First-principles data

[one-shot HSE06 on r²SCAN+rVV10 orbitals and geometries] freestanding (101)-oriented HfO2 thin film 8 cation layers thick, cut from the ferroelectric orthorhombic Pca2_1 phase, bulk polarization along c, both surfaces with 3 HCl adsorbed apiece per 36 Å² cell, surface polarity assigned as cleaved (remark: not checked against measurements; the film left that phase as it relaxed, and what it became depends on the search): slab energy in excess of the bulk crystal and free HCl at 0 K, divided by the total area of both surfaces = -0.117 J m-2, energy with respect to the bulk monoclinic (P21/c) phase and isolated HCl at 0 K = 38.7 meV per cation, average adsorption energy E_ads per HCl molecule, referenced to the clean slab (negative if favourable) = -1.551 eV
[LDA on r²SCAN+rVV10 geometries] freestanding (101)-oriented Hf0.5Zr0.5O2 thin film 3 cation layers thick, cut from the ferroelectric orthorhombic Pca2_1 phase, alternately stacked Hf and Zr planes, polar direction parallel to c, bare faces designated by the polarization of the bulk-truncated slab (remark: not checked against measurements; the film left that phase as it relaxed, and what it became depends on the search): slab energy in excess of the bulk crystal divided by the total area of both surfaces = 1.811 J m-2, energy difference E − E_m (m: bulk monoclinic P21/c phase) = 1430.0 meV per cation, difference in vacuum energy level, positively poled face minus negatively poled face = 0.07 eV
[PBEsol on r²SCAN+rVV10 geometries] freestanding (111)-oriented ZrO2 thin film 3 cation layers thick, cut from the ferroelectric orthorhombic Pca2_1 phase, without surface passivation, polar axis along [001] (remark: not checked against measurements; includes the effect of the field from its faces' net charge): slab energy in excess of the bulk crystal divided by the total area of both surfaces = 1.232 J m-2, energy difference E − E_m (m: bulk monoclinic P21/c phase) = 638.9 meV per cation